Calculated properties

La₄Al₃InO₁₂ (P1̄) by MACE-MPA-0 (machine-learned potential) → energy of formation -3.2 eV/atom
RuSi (Fm3̄m) by RPA@r2SCAN → energy of formation 0.1 eV/atom; vs experimental value: RuSi (phase not stated): formation enthalpy -67 kJ/mol (298 K)
Cd5HgSSe5 (P3m1) by DFT-PBEsol → energy of formation -0.5 eV/atom
Ca₂LuAgTe₄ (P2/m) by DFT-PBEsol → energy of formation -1.2 eV/atom
LaGeO₂Br (I4mm) by revTPSS → energy of formation -2.2 eV/atom
XeN₂O₄F₂ (P1̄) by SCAN+rVV10 → energy of formation -0.4 eV/atom
Nb₃Ru₅Ir₄ (Pmmm) by hybrid DFT (HSE06) → energy of formation -0.5 eV/atom
NdSb₂O₄Cl (P4/mmm) by MACE-MPA-0 (machine-learned potential) → energy of formation -2.1 eV/atom
Cs₂CdPbO₄ (P1) by DFT (r2SCAN) → energy of formation -1.3 eV/atom
W₂Te (C2/m) by DFT (r2SCAN) → energy of formation 0.3 eV/atom
Ba₂SrV₂O₈ (R3̄m) by SOGGA (remark: doubtful: it includes the strain energy of another functional's geometry) → energy of formation -2.9 eV/atom
MnSi₂ (Fm3̄m) by DFT-PBEsol → energy of formation -0.1 eV/atom
Sc₂Rh₄Au₂B (I4/mmm) by MACE-MPA-0 (machine-learned potential) → energy of formation -0.7 eV/atom
Rh₃IrAl₄ (P4/mmm) by hybrid DFT (HSE06) → energy of formation -1.3 eV/atom
YScH₂ClI₃ (P3m1) by MACE-MPA-0+D3(BJ) (machine-learned potential) → energy of formation -1.5 eV/atom
Ti2Re2S7Te (Pm) by DFT (LDA) → energy of formation -1.1 eV/atom